Simulation summary

Calculations on HfFe$_{2}$PbO$_{6}$ (R32, no. 155) with WC (remark: not the ground state) yield a net magnetic moment μ of 0.75 μB/atom.
With GGA-PBEsol, we obtain for Fe2PtNi5 (P4/mmm) (-0.5% uniaxial strain along [001]) a net magnetic moment μ of 1.17 μB/atom.
With r²SCAN, we obtain for GdYO$_{3}$ (P3m1, no. 156) a net magnetic moment μ of 1.40 μB/atom.
Calculations on MgCdCu2O4 (Pm) (Pm order with 62% unlike pairs) with PBE+D3 yield a net magnetic moment μ of 0.23 μB/atom.
Calculations on sidorenkite (MnNa$_{3}$CPO$_{7}$) (+2% uniaxial strain parallel to [001]) with PBE0 yield a net magnetic moment μ of 0.38 μB/atom.
Calculations on VZrSe$_{2}$Te$_{2}$ (Pm, no. 6) with PBE+D3(BJ) yield a net magnetic moment μ of 0.21 μB/atom.
Calculations on K4CoZn3F12 (Cmmm) with r²SCAN yield a net magnetic moment μ of 0.15 μB/atom.
With r²SCAN, we obtain for CrAlKO$_{4}$ (Imm2, no. 44) a net magnetic moment μ of 0.28 μB/atom.
Calculations on CrCTe (Cmc2$_{1}$, no. 36) (at the lattice parameters of MoCTe) with PBE+D3(BJ) yield a net magnetic moment μ of 0.73 μB/atom.
Calculations on Co$_{4}$NbTi (F$\bar{4}$3m, no. 216) with TPSS yield a net magnetic moment μ of 0.15 μB/atom.
With DFT-LDA, we obtain for Ni$_{2}$FeMnP$_{2}$ (Pmn2$_{1}$, no. 31) (-2% uniaxial strain parallel to [100]) a net magnetic moment μ of 0.56 μB/atom.
Calculations on NiCoFe$_{2}$ (P2/m, no. 10) with GGA-PBE yield a net magnetic moment μ of 1.94 μB/atom.
With r²SCAN, we obtain for Fe$_{2}$Bi$_{2}$Rb$_{2}$O$_{7}$ (P$\bar{3}$m1, no. 164) a net magnetic moment μ of 0.00 μB/atom.
Calculations on Mn$_{7}$Sr$_{2}$F$_{18}$ (P$\bar{1}$, no. 2) with r²SCAN yield a net magnetic moment μ of 0.18 μB/atom.
With LAK, we obtain for NiMnF$_{4}$ (Cmmm, no. 65) (remark: not the ground state) a net magnetic moment μ of 1.17 μB/atom.
With GGA-PBEsol, we obtain for CrNb$_{2}$Hf$_{2}$N$_{5}$ (R3m, no. 160) (-3% isotropic strain within the (0001) plane) a net magnetic moment μ of 0.20 μB/atom.
With GGA-PBEsol, we obtain for VTiSr$_{2}$Te$_{6}$ (P$\bar{3}$m1, no. 164) a net magnetic moment μ of 0.10 μB/atom.
In experiments on LaCoO3 (phase not stated), the saturation moment per atom is 0.12 μB (10 K, tensile-strained epitaxial film on LSAT(110), magnetization curve). With DFT-LDA, we obtain for LaCoO3 (Imma) (-1.5% biaxial strain in the (010) plane) a net magnetic moment μ of 0.00 μB/atom.
Calculations on TaVS2Se2 (P3m1) (on the lattice of TaMoS2Se2) with PBE+D3(BJ) yield a net magnetic moment μ of 0.15 μB/atom.
Calculations on Mn$_{2}$CO (P$\bar{6}$m2, no. 187) with PBEsol+U yield a net magnetic moment μ of 2.00 μB/atom.
Calculations on VHfS$_{4}$ (P$\bar{3}$m1, no. 164) (+1% isotropic strain within the (0001) plane) with PBE+D3(BJ) yield a net magnetic moment μ of 0.17 μB/atom.
Calculations on schafarzikite (FeSb$_{2}$O$_{4}$) with r²SCAN yield a net magnetic moment μ of 0.00 μB/atom.
With r²SCAN, we obtain for Mn$_{2}$SrBaO$_{6}$ (P$\bar{6}$m2, no. 187) (ferromagnetic configuration) a net magnetic moment μ of 0.60 μB/atom.
With PBE+U, we obtain for EuAl2Te4 (P4/nbm) a net magnetic moment μ of 1.00 μB/atom.